Formula; Symmetry; System; Functional; Remark; γ_surf [J/m2]
Cd₄STe₄Zn(100) surface; Imm2, orthorhombic; 8.9-Å-thick slab; r²SCAN; doubtful: it includes the strain energy of another functional's geometry; 0.28
Rh₃Ru(110) surface; P4/mmm, tetragonal; 3.8-Å-thick slab; SCAN+rVV10; doubtful: it includes the strain energy of another functional's geometry; 3.11
CuF₃Tl(100) surface; I4/mcm, tetragonal; 8.9-Å-thick slab; PBEsol; -; 0.28
Ce₂N₂Se(101̄1) surface; P3̄m1, trigonal; 6.1-Å-thick slab; r²SCAN+D3(BJ)-ATM; doubtful: it includes the strain energy of another functional's geometry; 1.46
AlAs₂In₂N(112̄0) surface; P3m1, trigonal; 7.9-Å-thick slab; r²SCAN+D3(BJ)-ATM; -; 0.63
Cs2ZnSnTe4; I-42m; (100) surface, 18.0 Å film; PBEsol; -; 0.18
Cu₄Pt(110) surface; I4/mmm, tetragonal; 7.7-Å-thick slab; BEEF-vdW; doubtful: it includes the strain energy of another functional's geometry; 1.49
MnPt3; P63/mmc; (0001) surface, 11.2 Å film; GAM; doubtful: it includes the strain energy of another functional's geometry; 1.27
CaPbO3; Pnma; (100) surface, 5.9 Å film; HISS; doubtful: it includes the strain energy of another functional's geometry; 1.01
Ba₆CaMg(100) surface; I4/mmm, tetragonal; 15.9-Å-thick slab; MACE-MPA-0 (machine-learned potential); -; 0.26
KO₆ScTi₂(001) surface; C2/c, monoclinic; 8.8-Å-thick slab; r²SCAN+D3(BJ)-ATM; -; 0.91
ZrNbO4; I41md; (110) surface, 7.2 Å film; LDA; doubtful: it includes the strain energy of another functional's geometry; 1.41
N₃Sc₂Y(100) surface; P4/nmm, tetragonal; 9.8-Å-thick slab; vdW-DF-cx; doubtful: it includes the strain energy of another functional's geometry; 2.56
Ca₂O₄Pt(100) surface; Pbam, orthorhombic; 5.7-Å-thick slab; PBEsol; -; 1.82
Ge3Se4; C2/m; (010) surface, 9.3 Å film; PBEsol+D3(BJ); doubtful: it includes the strain energy of another functional's geometry; 0.68
Fe₅NiPd₃Pt(110) surface; P4mm, tetragonal; 5.6-Å-thick slab; PET-OMat-S (machine-learned potential); -; 1.97
CaCu₄P₂(001) surface; P4₂/mnm, tetragonal; 9.4-Å-thick slab; PET-OMAD-S (machine-learned potential); -; 1.21
CNNb₂(112̄0) surface; P3m1, trigonal; 4.6-Å-thick slab; HISS; doubtful: it includes the strain energy of another functional's geometry; 2.96
CuIr₂Sc₃(110) surface; P4/mmm, tetragonal; 4.4-Å-thick slab; BEEF-vdW; doubtful: it includes the strain energy of another functional's geometry; 1.42
Y2InSn2; P4/mbm; (100) surface, 7.7 Å film; r²SCAN; -; 0.75
Pb₃S₂Se(100) surface; P2₁/m, monoclinic; 14.6-Å-thick slab; PET-MAD-S 1.6 (machine-learned potential); -; 0.36
BInN₂(110) surface; I4̄2d, tetragonal; 9.5-Å-thick slab; SevenNet-0+D3(BJ) (machine-learned potential); -; 1.03
AlTi(001) surface; I4₁/amd, tetragonal; 10.9-Å-thick slab; r²SCAN; -; 1.76
Ag₄RuY₅(101) surface; P4/mmm, tetragonal; 10.3-Å-thick slab; r²SCAN; -; 1.29
In₃Pt₂Y₂(001) surface; C2/m, monoclinic; 6.8-Å-thick slab; HISS; doubtful: it includes the strain energy of another functional's geometry; 1.16
Ba₃CaMg(001) surface; Cmcm, orthorhombic; 9.3-Å-thick slab; HSE06; doubtful: it includes the strain energy of another functional's geometry; 0.33
CdMg₂O₄Zn(010) surface; Cm, monoclinic; 8.3-Å-thick slab; LDA; doubtful: it includes the strain energy of another functional's geometry; 1.39
TiY₈(100) surface; I4/mmm, tetragonal; 10.4-Å-thick slab; r²SCAN+D3(BJ)-ATM+SOC; doubtful: it includes the strain energy of another functional's geometry; 1.22
AgCu₅(010) surface; Amm2, orthorhombic; 6.6-Å-thick slab; r²SCAN; -; 1.50
Cd₄HgSSe₄(100) surface; Imm2, orthorhombic; 8.6-Å-thick slab; Stillinger-Weber (force field); -; 0.75
MnIr4; I4/m; (110) surface, 12.7 Å film; HISS; "not the ground state; doubtful: it includes the strain energy of another functional's geometry"; 3.39
Co₄CuTi₅(110) surface; P4/mmm, tetragonal; 6.2-Å-thick slab; PET-OMat-S (machine-learned potential); -; 1.67